formula	space group	system	theory	remark	result
double perovskite YBa2SbO6	-	La substitutional on Y (LaY), substitution level 1/4	DD-PBE0	-	calculated widest gap near the Fermi level 6.520 eV; calculated gap between filled and empty levels 6.520 eV
TaNb2Mo3	P4/mmm	(101) surface, 12.1 Å film	HSE06	-	calculated band gap 0.00 eV
Mo3PtSe2S2Te4	Cm	-	GGA-PBEsol	-	density of states within about 0.4 eV of the Fermi level 0.366 states/eV per atom; energy of mixing from Mo3PtS4Te4 and Mo3PtSe4Te4 in the R3m structure 4.526 meV/atom
InCuY(10-10)	No. 189	19.3 Å thin film	r²SCAN	-	mean distance to the nearest neighbour 2.813 Å; distance between the film's outermost nuclei 17.85 Å; shortest distance between two atoms 2.717 Å
Mn2B(010)	No. 70	5.3 Å thin film	r²SCAN	doubtful	net moment 1.01 μB/atom
WCrCN(11-20)	No. 156	4.2 Å thin film	MACE-MPA-0 (machine-learned potential)	-	surface energy 2.61 J/m2
Pb4SSe2Te(11-20)	No. 160	8.7 Å thin film	HSE06	-	mean distance to the nearest neighbour 2.834 Å; distance between the film's outermost nuclei 7.053 Å; shortest distance between two atoms 2.726 Å
Mo3W2V3(100)	No. 71	7.7 Å thin film	r²SCAN	-	mean distance to the nearest neighbour 2.524 Å; distance between the film's outermost nuclei 6.329 Å; shortest distance between two atoms 2.340 Å
PtAl3	Pnma	(100) surface, 13.7 Å film	LDA	-	density of states within about 0.2 eV of the Fermi level 0.364 states/eV per atom
SnNbHfS6	No. 149	free-standing 2D crystal, 2-layer stack	HSE06+D3(BJ)	-	calculated band gap 0.00 eV
W5NbTa2	No. 115	-	HSE06	-	density of states within about 0.4 eV of the Fermi level 0.463 states/eV per atom
ordered InSe0.75S0.25	No. 164	neutral Se vacancy (VSe) (site 1 of 3), 48-atom supercell	r2SCAN+rVV10	-	calculated widest gap near the Fermi level 0.828 eV; calculated gap between filled and empty levels 0.828 eV
NiCo3Al2	P4/mmm	-	PET-OMat-S (machine-learned potential)	-	bulk modulus 174 GPa
SnGe6STe6	No. 8	neutral O interstitial (O(i)), 42-atom supercell	HSE06	-	calculated widest gap near the Fermi level 0.569 eV; calculated gap between filled and empty levels 0.030 eV
MnFeCo3PtNi2	P2/m	-	HSE06	-	energy of formation -0.30 eV/atom
C15 Rh2Lu	-	Pt substitutional on Rh (PtRh), substitution level 1/16	HSE06	doubtful: it includes the strain energy of another functional's geometry	substitution energy -0.55 eV